Relaxed structures from a DFT study of Cu substituting for Al at the coincidence interface of NiAl(110) with Ru(0001)

They can include metastable forms and reference structures, such as a clean host or a free molecule. Learned potentials proposed many of the starting structures, and made any amorphous part.

A periodic cell (Al55CuNi56Ru60), relaxed in r2SCAN with the first 31 atoms held:
172
Lattice="0 8.0993 0 -11.4542 -4.0497 0 -1.27 0 22.9982" pbc="T T T"
Ru -9.828 -2.694 18.972
Ru -12.131 -1.323 18.952
Ru -7.493 -1.332 18.971
Ru -9.79 0.001 18.965
Ru -5.289 0.001 19.039
Ru -12.131 1.324 18.952
Ru -7.493 1.334 18.971
Ru -2.93 1.272 18.964
Ru -9.828 2.695 18.972
Ru -5.188 2.766 18.962
Ru -12.036 4.05 19.011
Ru -7.566 4.05 18.987
Ru -5.188 5.334 18.962
Ru -2.93 6.829 18.964
Ru -2.924 4.05 19.089
Al -11.429 -2.161 21.174
Al -8.602 -2.043 21.175
Ni -7.287 0.001 21.225
Ni -4.118 0.001 21.246
Ni -1.669 0.001 21.24
Al -5.777 1.871 21.181
Al -8.602 2.044 21.175
Al -11.429 2.162 21.174
Al -2.874 2.252 21.186
Ni -9.928 4.05 21.223
Ni -4.55 4.05 21.21
Ni -1.196 4.05 21.193
Al -2.874 5.849 21.186
Al -5.777 6.229 21.181
Ni -10.062 0.001 21.402
Ni -7.091 4.05 21.38
Ni -8.779 -2.046 0.236
Ni -5.899 -2.004 0.239
Al -4.456 0.001 0.22
Ni -8.777 2.048 0.237
Ni -5.9 2.008 0.239
Ni -3.042 2.037 0.209
Ni -0.185 2.037 0.208
Al -10.23 4.05 0.202
Al -1.614 4.051 0.222
Ni -3.04 6.067 0.21
Ni -0.187 6.066 0.208
Al -10.217 0.003 0.302
Al -7.338 0.001 0.281
Al -1.62 0.003 0.304
Al -7.328 4.052 0.263
Al -4.462 4.052 0.317
Al -10.215 -2.027 2.271
Al -7.347 -2.023 2.279
Ni -8.781 0.003 2.29
Ni -5.902 0.002 2.265
Ni -3.061 0.003 2.286
Ni -0.184 0.003 2.275
Al -10.215 2.031 2.271
Al -7.346 2.027 2.279
Al -4.481 2.024 2.279
Al -1.621 2.028 2.268
Ni -8.787 4.052 2.25
Ni -5.917 4.052 2.294
Ni -3.038 4.052 2.29
Ni -0.201 4.053 2.286
Al -4.48 6.079 2.279
Al -1.622 6.076 2.268
Ni -11.651 -2.025 4.3
Ni -8.783 -2.018 4.31
Al -10.22 0.001 4.308
Al -7.345 0.001 4.304
Al -4.502 0.001 4.313
Al -1.628 0.001 4.302
Ni -11.65 2.028 4.3
Ni -8.783 2.02 4.31
Ni -5.93 2.032 4.318
Ni -3.058 2.024 4.306
Al -10.214 4.051 4.294
Al -7.367 4.051 4.305
Al -4.487 4.051 4.31
Al -1.626 4.051 4.31
Ni -5.93 6.07 4.317
Ni -3.058 6.078 4.306
Al -10.231 -2.028 6.335
Ni -11.661 0.001 6.332
Ni -8.802 0 6.307
Ni -5.924 0 6.348
Ni -3.073 0 6.326
Al -10.231 2.029 6.334
Al -4.494 2.026 6.333
Al -1.63 2.027 6.336
Ni -11.647 4.05 6.316
Ni -8.806 4.05 6.326
Ni -5.942 4.05 6.32
Ni -3.05 4.05 6.338
Al -4.494 6.075 6.332
Al -1.63 6.073 6.336
Al -7.372 -1.996 6.362
Al -7.372 1.997 6.363
Al -10.201 0 8.297
Al -1.633 0 8.293
Al -7.384 4.052 8.303
Al -4.504 4.05 8.32
Ni -8.829 -2.062 8.387
Ni -11.665 -2.018 8.396
Cu -7.405 0.001 8.399
Al -4.514 0.003 8.373
Ni -11.662 2.02 8.397
Ni -5.925 2.024 8.355
Ni -3.066 2.042 8.38
Ni -8.83 2.063 8.387
Al -10.249 4.052 8.383
Al -1.629 4.052 8.39
Ni -5.924 6.08 8.355
Ni -3.069 6.061 8.38
Ni -5.976 4.052 10.196
Ni -9.004 0.003 10.342
Ni -2.953 0.005 10.284
Al -10.223 -2.237 10.416
Al -7.362 -1.889 10.393
Ni -11.448 0.005 10.367
Ni -5.89 0.003 10.392
Al -7.363 1.895 10.393
Al -4.545 1.974 10.422
Al -10.221 2.244 10.417
Al -1.672 2.229 10.417
Ni -11.928 4.053 10.389
Ni -8.604 4.053 10.386
Ni -3.275 4.052 10.404
Al -1.675 5.878 10.415
Al -4.544 6.132 10.424
Ru -10.483 4.054 12.523
Ru -1.398 4.056 12.533
Ru -5.938 -1.351 12.626
Ru -10.548 -1.265 12.63
Ru -8.159 0.005 12.614
Ru -3.711 0.006 12.617
Ru -10.548 1.274 12.631
Ru -1.348 1.293 12.647
Ru -5.939 1.358 12.629
Ru -8.259 2.739 12.621
Ru -3.615 2.711 12.641
Ru -5.931 4.057 12.637
Ru -8.26 5.37 12.621
Ru -3.617 5.396 12.644
Ru -1.346 6.814 12.645
Ru -9.79 -2.69 14.728
Ru -7.493 -1.351 14.741
Ru -12.08 -1.346 14.714
Ru -9.754 0.004 14.732
Ru -5.22 0.004 14.749
Ru -2.91 1.343 14.723
Ru -12.08 1.354 14.714
Ru -7.492 1.358 14.743
Ru -9.791 2.698 14.727
Ru -5.194 2.714 14.73
Ru -7.49 4.055 14.709
Ru -5.194 5.394 14.734
Ru -2.91 6.764 14.721
Ru -12.054 4.052 14.782
Ru -2.915 4.052 14.774
Ru -3.7 0.001 16.838
Ru -10.528 4.051 16.841
Ru -1.386 4.053 16.814
Ru -5.959 -1.356 16.862
Ru -10.552 -1.339 16.872
Ru -8.249 0 16.877
Ru -10.552 1.34 16.874
Ru -1.381 1.345 16.882
Ru -5.957 1.358 16.863
Ru -8.261 2.704 16.863
Ru -3.663 2.698 16.878
Ru -5.988 4.05 16.884
Ru -8.26 5.396 16.865
Ru -3.662 5.404 16.878
Ru -1.381 6.757 16.881

A periodic cell (Al55CuNi56Ru60), relaxed in r2SCAN with the first 31 atoms held:
172
Lattice="0 8.0993 0 -11.4542 -4.0497 0 -1.27 0 22.9982" pbc="T T T"
Ru -9.828 -2.694 18.972
Ru -12.131 -1.323 18.952
Ru -7.493 -1.332 18.971
Ru -9.79 0.001 18.965
Ru -5.289 0.001 19.039
Ru -12.131 1.324 18.952
Ru -7.493 1.334 18.971
Ru -2.93 1.272 18.964
Ru -9.828 2.695 18.972
Ru -5.188 2.766 18.962
Ru -12.036 4.05 19.011
Ru -7.566 4.05 18.987
Ru -5.188 5.334 18.962
Ru -2.93 6.829 18.964
Ru -2.924 4.05 19.089
Al -11.429 -2.161 21.174
Al -8.602 -2.043 21.175
Ni -7.287 0.001 21.225
Ni -4.118 0.001 21.246
Ni -1.669 0.001 21.24
Al -5.777 1.871 21.181
Al -8.602 2.044 21.175
Al -11.429 2.162 21.174
Al -2.874 2.252 21.186
Ni -9.928 4.05 21.223
Ni -4.55 4.05 21.21
Ni -1.196 4.05 21.193
Al -2.874 5.849 21.186
Al -5.777 6.229 21.181
Ni -10.062 0.001 21.402
Ni -7.091 4.05 21.38
Ni -8.766 -2.059 0.238
Ni -5.886 -2.018 0.24
Al -4.442 -0.01 0.22
Ni -8.767 2.035 0.235
Ni -5.888 1.995 0.238
Ni -3.026 2.023 0.207
Ni -0.176 2.025 0.207
Al -10.219 4.039 0.204
Al -1.601 4.039 0.218
Ni -3.03 6.054 0.209
Ni -0.173 6.052 0.205
Al -10.205 -0.014 0.301
Al -7.325 -0.014 0.28
Al -1.606 -0.015 0.304
Al -7.317 4.038 0.263
Al -4.449 4.035 0.315
Al -10.195 -2.057 2.271
Al -7.323 -2.053 2.278
Ni -8.757 -0.029 2.288
Ni -5.877 -0.027 2.266
Ni -3.033 -0.029 2.288
Al -10.195 2.002 2.266
Al -7.323 1.999 2.273
Al -4.451 1.994 2.273
Al -1.597 1.998 2.269
Ni -8.766 4.022 2.254
Ni -5.891 4.021 2.294
Ni -3.013 4.021 2.286
Ni -0.181 4.022 2.278
Al -1.599 6.047 2.264
Al -4.454 6.05 2.276
Ni -0.162 8.071 2.28
Ni -11.618 -2.066 4.307
Ni -8.755 -2.059 4.308
Al -10.19 -0.042 4.298
Al -7.308 -0.042 4.302
Al -4.459 -0.042 4.31
Al -1.589 -0.041 4.311
Ni -11.62 1.984 4.294
Ni -8.753 1.979 4.289
Ni -5.885 1.991 4.302
Ni -3.023 1.981 4.307
Al -10.182 4.009 4.301
Al -7.333 4.01 4.304
Al -4.449 4.009 4.306
Al -1.595 4.007 4.304
Ni -5.885 6.027 4.308
Ni -3.021 6.036 4.308
Al -10.186 -2.085 6.339
Al -7.319 -2.081 6.333
Ni -11.628 -0.058 6.316
Ni -8.746 -0.058 6.313
Ni -3.025 -0.055 6.333
Al -10.187 1.97 6.315
Al -7.313 1.969 6.317
Al -4.45 1.966 6.34
Al -1.587 1.967 6.343
Ni -11.593 3.992 6.346
Ni -8.771 3.995 6.346
Ni -5.881 3.996 6.318
Ni -3.009 3.993 6.333
Al -4.444 6.023 6.341
Al -1.589 6.019 6.338
Ni -5.876 -0.056 6.354
Al -10.19 -0.054 8.288
Al -1.572 -0.066 8.313
Ni -8.73 1.949 8.298
Al -7.327 3.981 8.319
Al -4.443 3.983 8.321
Ni -11.602 -2.099 8.395
Ni -8.763 -2.116 8.375
Al -7.331 -0.078 8.354
Al -4.422 -0.063 8.398
Ni -11.622 1.939 8.353
Ni -5.893 1.932 8.372
Ni -3.009 1.975 8.389
Al -10.185 3.941 8.447
Al -1.579 3.985 8.387
Ni -5.874 6.028 8.363
Ni -3.005 5.995 8.405
Ni -5.891 3.935 10.202
Ni -8.862 -0.103 10.251
Ni -2.826 -0.079 10.338
Al -10.149 -2.266 10.425
Al -7.282 -2.035 10.422
Ni -11.354 -0.066 10.368
Ni -5.94 -0.045 10.369
Al -7.382 1.886 10.421
Al -4.471 1.865 10.425
Cu -10.097 2.144 10.351
Al -1.592 2.186 10.408
Ni -11.822 4.013 10.411
Ni -8.565 4.026 10.407
Ni -3.224 4.013 10.407
Al -1.528 5.813 10.419
Al -4.497 6.108 10.428
Ru -1.405 4.055 12.518
Ru -10.573 -1.262 12.631
Ru -5.956 -1.344 12.63
Ru -8.199 0.02 12.602
Ru -3.735 0.018 12.617
Ru -10.58 1.302 12.628
Ru -5.954 1.365 12.616
Ru -8.29 2.742 12.634
Ru -3.641 2.718 12.639
Ru -10.49 4.054 12.555
Ru -5.966 4.082 12.641
Ru -8.287 5.383 12.64
Ru -3.633 5.392 12.648
Ru -1.379 6.824 12.641
Ru -1.375 1.288 12.652
Ru -9.808 -2.685 14.737
Ru -12.096 -1.345 14.716
Ru -7.509 -1.34 14.739
Ru -9.777 0.017 14.708
Ru -2.927 1.35 14.723
Ru -12.094 1.355 14.708
Ru -7.504 1.362 14.742
Ru -9.808 2.698 14.737
Ru -5.212 2.722 14.722
Ru -7.508 4.06 14.719
Ru -5.208 5.402 14.737
Ru -2.929 6.765 14.726
Ru -5.236 0.012 14.751
Ru -12.069 4.054 14.779
Ru -2.927 4.054 14.775
Ru -3.709 0.004 16.838
Ru -10.539 4.053 16.844
Ru -1.394 4.055 16.815
Ru -5.968 -1.351 16.862
Ru -10.559 -1.333 16.872
Ru -8.26 0.004 16.874
Ru -10.562 1.341 16.876
Ru -1.389 1.347 16.883
Ru -5.965 1.362 16.861
Ru -8.268 2.705 16.864
Ru -3.673 2.7 16.877
Ru -5.995 4.053 16.885
Ru -8.268 5.402 16.866
Ru -3.671 5.405 16.879
Ru -1.39 6.758 16.88

A periodic cell (Al55CuNi56Ru60), relaxed in r2SCAN with the first 31 atoms held:
172
Lattice="0 8.0993 0 -11.4542 -4.0497 0 -1.27 0 22.9982" pbc="T T T"
Ru -9.828 -2.694 18.972
Ru -12.131 -1.323 18.952
Ru -7.493 -1.332 18.971
Ru -9.79 0.001 18.965
Ru -5.289 0.001 19.039
Ru -12.131 1.324 18.952
Ru -7.493 1.334 18.971
Ru -2.93 1.272 18.964
Ru -9.828 2.695 18.972
Ru -5.188 2.766 18.962
Ru -12.036 4.05 19.011
Ru -7.566 4.05 18.987
Ru -5.188 5.334 18.962
Ru -2.93 6.829 18.964
Ru -2.924 4.05 19.089
Al -11.429 -2.161 21.174
Al -8.602 -2.043 21.175
Ni -7.287 0.001 21.225
Ni -4.118 0.001 21.246
Ni -1.669 0.001 21.24
Al -5.777 1.871 21.181
Al -8.602 2.044 21.175
Al -11.429 2.162 21.174
Al -2.874 2.252 21.186
Ni -9.928 4.05 21.223
Ni -4.55 4.05 21.21
Ni -1.196 4.05 21.193
Al -2.874 5.849 21.186
Al -5.777 6.229 21.181
Ni -10.062 0.001 21.402
Ni -7.091 4.05 21.38
Ni -8.772 -2.052 0.234
Ni -5.892 -2.011 0.237
Al -4.448 -0.003 0.22
Ni -8.771 2.044 0.238
Ni -5.893 2.003 0.24
Ni -3.032 2.03 0.208
Ni -0.18 2.032 0.206
Al -10.225 4.045 0.202
Al -1.605 4.046 0.221
Ni -3.032 6.062 0.208
Ni -0.179 6.06 0.206
Al -10.209 -0.004 0.303
Al -7.331 -0.005 0.281
Al -1.611 -0.005 0.304
Al -7.321 4.045 0.262
Al -4.453 4.044 0.315
Ni -8.776 4.04 2.247
Al -10.205 -2.039 2.267
Al -7.333 -2.035 2.273
Ni -8.768 -0.011 2.295
Ni -5.889 -0.011 2.267
Ni -3.044 -0.011 2.287
Ni -0.17 -0.011 2.276
Al -10.203 2.018 2.271
Al -7.333 2.015 2.279
Al -4.464 2.011 2.276
Al -1.607 2.016 2.268
Ni -5.901 4.039 2.29
Ni -3.023 4.039 2.288
Ni -0.187 4.039 2.285
Al -4.462 6.067 2.272
Al -1.606 6.063 2.267
Ni -11.63 -2.043 4.303
Ni -8.77 -2.037 4.294
Al -10.201 -0.017 4.31
Al -7.325 -0.017 4.309
Al -4.478 -0.016 4.311
Al -1.606 -0.017 4.303
Ni -11.631 2.008 4.303
Ni -8.768 2.003 4.308
Ni -5.902 2.014 4.314
Ni -3.036 2.005 4.308
Al -10.195 4.032 4.295
Al -7.346 4.032 4.298
Al -4.464 4.032 4.306
Al -1.607 4.032 4.306
Ni -5.901 6.051 4.297
Ni -3.036 6.06 4.306
Al -10.205 -2.049 6.333
Al -7.34 -2.047 6.318
Ni -11.644 -0.022 6.326
Ni -8.757 -0.024 6.339
Ni -3.041 -0.022 6.326
Al -10.203 2.002 6.339
Al -7.34 1.998 6.337
Al -4.466 1.997 6.34
Al -1.602 2.003 6.342
Ni -11.621 4.024 6.321
Ni -8.785 4.024 6.327
Ni -5.905 4.024 6.319
Ni -3.023 4.025 6.332
Al -4.463 6.054 6.327
Al -1.607 6.05 6.341
Ni -5.905 -0.022 6.365
Ni -8.794 -2.068 8.34
Al -10.209 -0.024 8.302
Al -1.6 -0.028 8.303
Al -7.356 4.044 8.317
Al -4.465 4.012 8.316
Ni -5.878 6.054 8.309
Ni -11.629 -2.048 8.407
Al -7.344 -0.066 8.409
Al -4.45 -0.026 8.39
Ni -11.636 1.997 8.4
Ni -8.766 2.001 8.377
Ni -5.916 1.976 8.364
Ni -3.025 2.012 8.389
Al -10.215 4.021 8.388
Al -1.599 4.027 8.393
Ni -3.044 6.029 8.393
Ni -5.929 3.994 10.191
Ni -8.892 -0.024 10.295
Ni -2.891 -0.041 10.317
Al -10.116 -2.228 10.415
Cu -7.296 -1.997 10.377
Ni -11.383 -0.016 10.389
Ni -5.904 -0.006 10.388
Al -7.326 1.921 10.433
Al -4.506 1.923 10.422
Al -10.165 2.191 10.41
Al -1.621 2.217 10.419
Ni -11.859 4.041 10.385
Ni -8.6 4.009 10.378
Ni -3.257 4.032 10.406
Al -1.633 5.847 10.419
Al -4.578 6.103 10.421
Ru -10.488 4.054 12.536
Ru -1.408 4.053 12.524
Ru -10.563 -1.272 12.631
Ru -5.964 -1.349 12.625
Ru -8.181 0.008 12.621
Ru -3.726 0.011 12.624
Ru -10.57 1.277 12.641
Ru -5.947 1.358 12.632
Ru -8.276 2.74 12.634
Ru -3.631 2.713 12.643
Ru -5.953 4.068 12.634
Ru -8.263 5.384 12.618
Ru -3.629 5.397 12.637
Ru -1.362 6.819 12.641
Ru -1.367 1.286 12.651
Ru -9.796 -2.692 14.725
Ru -12.091 -1.348 14.717
Ru -7.502 -1.347 14.744
Ru -9.768 0.004 14.728
Ru -5.229 0.005 14.75
Ru -2.921 1.346 14.726
Ru -12.091 1.354 14.718
Ru -7.5 1.359 14.742
Ru -9.802 2.699 14.733
Ru -5.204 2.717 14.729
Ru -7.502 4.062 14.706
Ru -5.203 5.4 14.728
Ru -2.92 6.764 14.72
Ru -12.061 4.052 14.781
Ru -2.925 4.054 14.773
Ru -3.706 0.002 16.837
Ru -10.533 4.053 16.842
Ru -1.392 4.052 16.815
Ru -5.963 -1.355 16.863
Ru -10.557 -1.339 16.871
Ru -8.255 0.001 16.878
Ru -10.557 1.34 16.875
Ru -1.385 1.345 16.883
Ru -5.962 1.359 16.864
Ru -8.265 2.706 16.862
Ru -3.669 2.7 16.877
Ru -5.992 4.052 16.884
Ru -8.266 5.397 16.865
Ru -3.668 5.405 16.877
Ru -1.386 6.757 16.882

A periodic cell (Al55CuNi56Ru60), relaxed in r2SCAN with the first 31 atoms held:
172
Lattice="0 8.0993 0 -11.4542 -4.0497 0 -1.27 0 22.9982" pbc="T T T"
Ru -9.828 -2.694 18.972
Ru -12.131 -1.323 18.952
Ru -7.493 -1.332 18.971
Ru -9.79 0.001 18.965
Ru -5.289 0.001 19.039
Ru -12.131 1.324 18.952
Ru -7.493 1.334 18.971
Ru -2.93 1.272 18.964
Ru -9.828 2.695 18.972
Ru -5.188 2.766 18.962
Ru -12.036 4.05 19.011
Ru -7.566 4.05 18.987
Ru -5.188 5.334 18.962
Ru -2.93 6.829 18.964
Ru -2.924 4.05 19.089
Al -11.429 -2.161 21.174
Al -8.602 -2.043 21.175
Ni -7.287 0.001 21.225
Ni -4.118 0.001 21.246
Ni -1.669 0.001 21.24
Al -5.777 1.871 21.181
Al -8.602 2.044 21.175
Al -11.429 2.162 21.174
Al -2.874 2.252 21.186
Ni -9.928 4.05 21.223
Ni -4.55 4.05 21.21
Ni -1.196 4.05 21.193
Al -2.874 5.849 21.186
Al -5.777 6.229 21.181
Ni -10.062 0.001 21.402
Ni -7.091 4.05 21.38
Ni -8.775 -2.047 0.236
Ni -5.896 -2.005 0.238
Al -4.453 0.001 0.221
Ni -8.773 2.049 0.236
Ni -5.895 2.009 0.238
Ni -3.037 2.036 0.209
Ni -0.18 2.038 0.208
Al -10.228 4.05 0.201
Al -1.608 4.05 0.221
Ni -3.035 6.067 0.21
Ni -0.182 6.065 0.207
Al -10.21 0.003 0.304
Al -7.334 0.001 0.283
Al -1.615 0.003 0.304
Al -7.323 4.052 0.261
Al -4.455 4.052 0.314
Ni -8.781 4.052 2.242
Al -10.207 -2.026 2.271
Al -7.338 -2.023 2.279
Ni -8.771 0.002 2.299
Ni -5.894 0.002 2.272
Ni -3.05 0.002 2.286
Ni -0.176 0.002 2.276
Al -10.206 2.03 2.271
Al -7.337 2.026 2.279
Al -4.471 2.023 2.277
Al -1.613 2.028 2.267
Ni -5.906 4.052 2.285
Ni -3.029 4.051 2.288
Ni -0.194 4.052 2.285
Al -4.47 6.08 2.277
Al -1.613 6.075 2.267
Ni -11.641 -2.023 4.3
Ni -8.771 -2.019 4.311
Al -10.209 0 4.309
Al -7.331 0 4.314
Al -4.485 0 4.313
Al -1.614 0.001 4.304
Ni -11.641 2.024 4.3
Ni -8.771 2.019 4.31
Ni -5.912 2.031 4.318
Ni -3.044 2.021 4.306
Al -10.206 4.05 4.287
Al -7.352 4.05 4.291
Al -4.469 4.05 4.303
Al -1.618 4.05 4.309
Ni -5.912 6.069 4.316
Ni -3.043 6.079 4.306
Al -10.216 -2.022 6.333
Ni -11.658 -0.001 6.325
Ni -8.759 -0.001 6.33
Ni -3.05 -0.001 6.328
Al -10.215 2.021 6.333
Al -4.476 2.016 6.34
Al -1.616 2.026 6.341
Ni -11.627 4.048 6.322
Ni -8.828 4.049 6.281
Ni -5.882 4.049 6.282
Ni -3.041 4.049 6.341
Al -4.476 6.082 6.339
Al -1.616 6.072 6.341
Al -7.347 -2.059 6.36
Ni -5.92 -0.001 6.361
Al -7.348 2.058 6.36
Cu -7.366 4.049 8.245
Al -10.217 -0.001 8.294
Al -1.605 -0.001 8.298
Al -4.516 4.049 8.315
Ni -11.64 -2.025 8.399
Ni -8.794 -2.022 8.376
Al -7.367 0 8.371
Al -4.458 0.001 8.395
Ni -11.637 2.025 8.4
Ni -8.796 2.019 8.376
Ni -5.908 1.986 8.375
Ni -3.049 2.047 8.393
Al -10.184 4.05 8.375
Al -1.612 4.051 8.392
Ni -5.907 6.114 8.376
Ni -3.051 6.053 8.393
Ni -5.973 4.051 10.183
Ni -8.901 0.001 10.282
Ni -2.873 0.003 10.318
Al -10.18 -2.217 10.414
Al -7.332 -1.961 10.412
Ni -11.389 0.004 10.386
Ni -5.953 0.002 10.377
Al -4.524 1.946 10.432
Al -7.334 1.965 10.412
Al -10.178 2.222 10.415
Al -1.637 2.244 10.418
Ni -11.857 4.053 10.374
Ni -8.605 4.053 10.38
Ni -3.279 4.051 10.401
Al -1.64 5.861 10.417
Al -4.523 6.157 10.434
Ru -10.488 4.054 12.535
Ru -1.404 4.056 12.522
Ru -10.56 -1.268 12.637
Ru -5.945 -1.346 12.628
Ru -8.174 0.006 12.61
Ru -3.72 0.007 12.621
Ru -10.561 1.277 12.638
Ru -1.36 1.288 12.643
Ru -5.945 1.355 12.629
Ru -8.272 2.738 12.628
Ru -3.623 2.712 12.643
Ru -5.937 4.056 12.622
Ru -8.272 5.371 12.628
Ru -3.623 5.394 12.646
Ru -1.359 6.819 12.641
Ru -9.796 -2.691 14.734
Ru -12.087 -1.347 14.715
Ru -7.499 -1.349 14.74
Ru -9.762 0.005 14.729
Ru -2.916 1.344 14.724
Ru -12.088 1.354 14.716
Ru -7.498 1.357 14.743
Ru -9.797 2.698 14.733
Ru -5.2 2.715 14.727
Ru -7.493 4.055 14.709
Ru -5.2 5.394 14.73
Ru -2.916 6.763 14.722
Ru -5.226 0.004 14.752
Ru -12.059 4.052 14.778
Ru -2.92 4.051 14.776
Ru -3.703 0.001 16.837
Ru -10.533 4.051 16.842
Ru -1.389 4.053 16.815
Ru -5.962 -1.357 16.862
Ru -10.555 -1.338 16.872
Ru -8.252 0 16.878
Ru -10.555 1.34 16.874
Ru -1.384 1.345 16.883
Ru -5.96 1.359 16.862
Ru -8.263 2.705 16.862
Ru -3.667 2.698 16.878
Ru -5.99 4.05 16.884
Ru -8.263 5.397 16.865
Ru -3.666 5.404 16.878
Ru -1.384 6.757 16.881

A periodic cell (Al55CuNi56Ru60), relaxed in r2SCAN with the first 31 atoms held:
172
Lattice="0 8.0993 0 -11.4542 -4.0497 0 -1.27 0 22.9982" pbc="T T T"
Ru -9.828 -2.694 18.972
Ru -12.131 -1.323 18.952
Ru -7.493 -1.332 18.971
Ru -9.79 0.001 18.965
Ru -5.289 0.001 19.039
Ru -12.131 1.324 18.952
Ru -7.493 1.334 18.971
Ru -2.93 1.272 18.964
Ru -9.828 2.695 18.972
Ru -5.188 2.766 18.962
Ru -12.036 4.05 19.011
Ru -7.566 4.05 18.987
Ru -5.188 5.334 18.962
Ru -2.93 6.829 18.964
Ru -2.924 4.05 19.089
Al -11.429 -2.161 21.174
Al -8.602 -2.043 21.175
Ni -7.287 0.001 21.225
Ni -4.118 0.001 21.246
Ni -1.669 0.001 21.24
Al -5.777 1.871 21.181
Al -8.602 2.044 21.175
Al -11.429 2.162 21.174
Al -2.874 2.252 21.186
Ni -9.928 4.05 21.223
Ni -4.55 4.05 21.21
Ni -1.196 4.05 21.193
Al -2.874 5.849 21.186
Al -5.777 6.229 21.181
Ni -10.062 0.001 21.402
Ni -7.091 4.05 21.38
Ni -8.772 -2.047 0.236
Ni -5.892 -2.007 0.237
Al -4.447 0 0.22
Ni -8.77 2.047 0.237
Ni -5.892 2.006 0.24
Ni -3.032 2.035 0.21
Ni -0.178 2.036 0.207
Al -10.224 4.049 0.203
Al -1.604 4.049 0.219
Ni -3.031 6.065 0.207
Ni -0.179 6.065 0.206
Al -10.209 0.001 0.303
Al -7.33 -0.001 0.281
Al -1.611 0.001 0.304
Al -7.321 4.05 0.262
Al -4.453 4.049 0.314
Al -10.203 -2.03 2.269
Al -7.333 -2.027 2.274
Ni -8.765 -0.001 2.294
Ni -5.887 -0.002 2.267
Ni -3.043 -0.001 2.287
Ni -0.171 -0.002 2.278
Al -10.202 2.027 2.269
Al -7.33 2.023 2.279
Al -4.462 2.02 2.278
Al -1.606 2.024 2.269
Ni -8.774 4.049 2.252
Ni -5.9 4.049 2.29
Ni -3.021 4.048 2.283
Ni -0.188 4.048 2.283
Al -4.461 6.076 2.271
Al -1.605 6.072 2.265
Ni -11.63 -2.032 4.303
Ni -8.766 -2.023 4.3
Al -10.203 -0.005 4.304
Al -7.319 -0.004 4.308
Al -4.473 -0.004 4.312
Al -1.608 -0.004 4.308
Ni -11.63 2.022 4.302
Ni -8.767 2.014 4.302
Ni -5.899 2.027 4.315
Ni -3.035 2.019 4.314
Al -10.193 4.045 4.296
Al -7.343 4.044 4.3
Al -4.461 4.044 4.304
Al -1.605 4.044 4.305
Ni -5.9 6.063 4.297
Ni -3.034 6.072 4.299
Al -10.2 -2.034 6.337
Al -7.338 -2.03 6.323
Ni -11.64 -0.009 6.325
Ni -8.765 -0.006 6.319
Ni -3.05 -0.009 6.346
Al -10.204 2.02 6.337
Al -7.337 2.015 6.335
Al -4.463 2.012 6.344
Al -1.603 2.017 6.343
Ni -11.616 4.043 6.32
Ni -8.783 4.041 6.33
Ni -5.9 4.04 6.318
Ni -3.021 4.039 6.329
Al -4.464 6.07 6.323
Al -1.601 6.067 6.336
Ni -5.89 -0.007 6.365
Al -10.205 -0.007 8.299
Al -1.595 -0.006 8.305
Al -7.342 4.036 8.313
Al -4.451 4.061 8.316
Ni -3.014 6.049 8.346
Ni -5.922 6.075 8.312
Ni -11.631 -2.024 8.4
Ni -8.764 -2.048 8.379
Al -7.35 -0.003 8.362
Al -4.453 -0.043 8.442
Ni -11.635 2.016 8.408
Ni -8.781 2.036 8.376
Ni -5.888 2 8.365
Ni -3.037 2.021 8.393
Al -10.214 4.048 8.388
Al -1.598 4.043 8.393
Ni -5.881 4.058 10.191
Ni -8.865 -0.005 10.271
Ni -2.846 0.032 10.347
Al -10.161 -2.203 10.414
Al -7.261 -1.984 10.42
Ni -11.379 0.014 10.39
Ni -5.988 0.023 10.384
Al -4.507 1.925 10.432
Al -7.311 1.987 10.422
Al -10.169 2.215 10.418
Al -1.623 2.248 10.421
Ni -3.26 4.037 10.402
Ni -11.848 4.052 10.381
Ni -8.598 4.057 10.387
Al -1.684 5.875 10.411
Cu -4.51 6.191 10.381
Ru -10.49 4.058 12.538
Ru -1.411 4.065 12.526
Ru -10.571 -1.265 12.639
Ru -5.936 -1.346 12.622
Ru -8.18 0.01 12.612
Ru -3.729 0.003 12.624
Ru -10.565 1.279 12.644
Ru -1.368 1.291 12.646
Ru -5.949 1.358 12.633
Ru -8.28 2.738 12.636
Ru -3.633 2.72 12.641
Ru -5.955 4.062 12.636
Ru -8.277 5.379 12.631
Ru -3.646 5.405 12.626
Ru -1.365 6.82 12.636
Ru -9.802 -2.688 14.736
Ru -12.095 -1.344 14.717
Ru -7.502 -1.345 14.737
Ru -9.766 0.006 14.73
Ru -5.23 0.006 14.749
Ru -2.921 1.348 14.725
Ru -12.092 1.357 14.717
Ru -7.501 1.359 14.745
Ru -9.803 2.7 14.738
Ru -5.205 2.716 14.726
Ru -7.504 4.059 14.715
Ru -5.203 5.395 14.73
Ru -2.922 6.759 14.714
Ru -12.065 4.054 14.778
Ru -2.925 4.058 14.763
Ru -3.705 0.001 16.836
Ru -10.536 4.052 16.844
Ru -1.395 4.054 16.814
Ru -5.964 -1.355 16.86
Ru -10.558 -1.337 16.874
Ru -8.254 0 16.877
Ru -10.558 1.341 16.876
Ru -1.387 1.346 16.883
Ru -5.961 1.359 16.863
Ru -8.266 2.705 16.865
Ru -3.67 2.701 16.876
Ru -5.993 4.051 16.884
Ru -8.266 5.399 16.866
Ru -3.668 5.405 16.876
Ru -1.387 6.758 16.88
